We ran HSE06 on CdCN2 in R-3m (remark: doubtful) and found that its hole mass (harmonic mean over directions) is 0.691 m_e.
We ran rVV10 on C10H12P2O4 in P-1, no. 2 (at 2 GPa) and found that its hole mass (harmonic mean over directions) is 1.756 m_e.
When Ba2Cu2Cd2Te5 in P1 (at 0.5 GPa) is calculated with PBEsol, the hole mass (harmonic mean over directions) is 0.345 m_e.
We ran PBEsol on SiO2 (silica) in P212121, no. 19 (+1% biaxial strain in the (001) plane, other dimensions held) and found that its hole mass (harmonic mean over directions) is 1.734 m_e, its energy relative to the unstrained cell is 0.001 meV/atom and its mean in-plane stress, positive in tension is 0.378 GPa.
We ran BEEF-vdW on Li2Mg2Sr3As4 in P-3m1, no. 164 and found that its hole mass (harmonic mean over directions) is 0.310 m_e.
When SnPbLi2S2Se2 in P-421m, no. 113 is calculated with r2SCAN, the hole mass (harmonic mean over directions) is 0.656 m_e and the energy relative to the C2 order is -5.918 meV/atom.
When Mg2GeS4 in Fd-3m, no. 227 is calculated with TASK, the hole mass (harmonic mean over directions) is 0.526 m_e.
We ran r2SCAN+rVV10 on Cs3SO4F in P-43m, no. 215 (remark: doubtful) and found that its hole mass (harmonic mean over directions) is 2.639 m_e.
When In2S3 in R-3c (+0.75% uniaxial strain along [0001]) is calculated with GLLB-SC, the hole mass (harmonic mean over directions) is 0.756 m_e.
When C20H16Br2 in P-1 (at 3 GPa) is calculated with HSE06+D3 (remark: doubtful), the hole mass (harmonic mean over directions) is 2.959 m_e.
When Sr2HFBr2 in P-4m2, no. 115 is calculated with PBEsol (remark: doubtful), the hole mass (harmonic mean over directions) is 1.378 m_e.
We ran HSE06 on CsAs4N3O6 in P6/mmm, no. 191 (+3.6% shear strain between [1-100] and [11-20]) (remark: doubtful) and found that its hole mass (harmonic mean over directions) is 2.233 m_e.
We ran MVS on GaBN2 in P3m1, no. 156 (+2% biaxial strain in the (0001) plane) and found that its hole mass (harmonic mean over directions) is 0.716 m_e.
When LiLa2AuO2S2 in P-4m2 is calculated with r2SCAN, the hole mass (harmonic mean over directions) is 0.679 m_e.
We ran rev-vdW-DF2 on BiAs7S12 in Pm, no. 6 (remark: doubtful) and found that its hole mass (harmonic mean over directions) is 2.205 m_e.
When MnCu2I4 in Fmm2, no. 42 (on the lattice of Cu2CoI4) is calculated with r2SCAN, the hole mass (harmonic mean over directions) is 0.773 m_e and the largest spin moment on one atom is 4.385 μB.